Calculated properties

Q: What does PET-OMat-S (machine-learned potential) give for VSnO4 in I41md?
A: The bulk elastic modulus is 196 GPa.

Task: estimate the DFT-r2SCAN result for a neutral Hf vacancy (site 1 of 2) in Hf4Ta2Al3C3 in C2/c (24-atom cell).
Answer: mean radial displacement of the defect's first coordination shell (positive outward) 0.061 angstrom and greatest distance moved by any host atom 0.605 angstrom

Q: What does r2SCAN+SOC give for a neutral He interstitial in YPdAs in P4/nmm (24-atom cell)?
A: The density of states within about 0.4 eV of the Fermi energy is 0.106 states/eV per atom.

Q: What does DFT-HSE06 give for the point defect Cu_Rh in ZrRhAs in Pnma (with 25% copper)?
A: The density of states within about 0.4 eV of the Fermi energy is 0.350 states/eV per atom.

Q: What does rev-vdW-DF2 give for the (110) surface of Ba2Se3 in I41md (6.4 Å film)?
A: The E_vac − E_VBM is 4.22 eV.

Q: What does HSE06+D3 give for a nanosheet of ordered HfS1.5Se0.5 in Pm (1L nanosheet) (remark: doubtful)?
A: The conduction-band effective mass is 0.40 m₀.

Task: estimate the SevenNet-l3i5+D3(BJ) (machine-learned potential) result for Na2ZrTeO6 in R-3.
Answer: ΔHf -2.11 eV per atom

Q: What does rVV10 give for the point defect Sn_V in vanadium ditelluride in P-3m1 (1/9 substitution)?
A: The unit-cell edge length a is 3.860 angstrom, the unit cell dimension c is 6.376 angstrom, the average distance from the impurity site to the 6 nearest atoms is 2.970 angstrom and the lattice volume change on a per-atom basis is 3.308 %.

Task: estimate the DFT-r2SCAN result for LaY5Al4 in P4/mmm.
Answer: volume per atom 25.9 Å³ per atom

Task: estimate the DFT-HSE06 result for the neutral point defect Sn_Rh in La3Rh2PtSn3 in P31m (supercell of 27 atoms).
Answer: density of states within about 0.4 eV of the Fermi energy 0.269 states/eV per atom

Q: What does OFR2 give for RbKCaH4 in I4mm (remark: doubtful)?
A: The hole effective mass (harmonic mean over directions) is 2.192 m₀.

Task: estimate the DFT-PBEsol result for the (10-11) facet of MgZn2N2 in P-3m1 (thickness t = 7.7 Å).
Answer: E_vac − E_VBM 4.07 eV

Q: What does DFT-r2SCAN give for La4Y4Sc in I4/mmm?
A: The unit-cell edge length a is 10.88 angstrom, the unit cell dimension c is 5.185 angstrom, the calculated density is 5.171 g/cm^3, the mean nearest-neighbour distance is 3.572 angstrom and the shortest interatomic distance d_min is 3.519 angstrom.

Task: estimate the DFT-HSE06 result for ScCu5 in F-43m.
Answer: density of states within about 0.4 eV of the Fermi energy 0.424 states/eV per atom

Task: estimate the r2SCAN+SOC result for a neutral Ta vacancy (next to 5 Si, 4 Ta and 6 Ti) in Ti5Ta5Si6 in Amm2 (32-atom cell, from the pure elements) (remark: doubtful: it includes the strain energy of another functional's geometry).
Answer: defect formation energy 3.07 eV

Task: estimate the DFT-PBEsol result for the (010) facet of InGaBP3 in Cm (thickness t = 3.7 Å).
Answer: electron affinity χ 3.82 eV

Task: estimate the AM05 result for the point defect Cs_K in rhombohedral potassium niobate in R3m (1/9 substitution) (remark: doubtful: it includes the strain energy of another functional's geometry).
Answer: ΔE_sub 1.04 eV

Task: estimate the HSEsol result for Hf3Nb2Mo3C4 in P3m1.
Answer: density of states within about 0.4 eV of the Fermi energy 0.546 states/eV per atom

Q: What does DFT-HSE06 give for ordered SrIn0.5Ga1.5S4 in P222?
A: The ΔHf is -1.23 eV per atom.

Task: estimate the DFT-r2SCAN result for the point defect Ag_Zn (site 2 of 2) in ordered Mg0.2Zn0.8O in Immm (1/20 substitution).
Answer: net spin magnetic moment per cell 1 Bohr magnetons and maximum site-projected spin moment 0.412 Bohr magnetons

Q: What does TM give for the point defect Au_Pt in Zr2Pt2AlBi in Fdd2 (1/8 substitution) (remark: doubtful: it includes the strain energy of another functional's geometry)?
A: The ΔE_sub is 1.93 eV.

Q: What does DFT-r2SCAN give for a (11-20) film of FrLuSe2 (about 8 Å thick (on the ordered crystal's own axes), with Cs for the outermost Fr)?
A: The theoretical E_gap is 2.54 eV.

Task: estimate the PBEsol+DMFT result for MnPd3Al4 in P4/mmm.
Answer: largest persistent d-electron local moment in the paramagnet 1.642 Bohr magnetons and largest instantaneous d-electron local moment 2.418 Bohr magnetons

Task: estimate the DFT-r2SCAN result for a slab model of the (10-11) surface of BaGa3 (≈7-Å-thick layer).
Answer: work function Φ 3.43 eV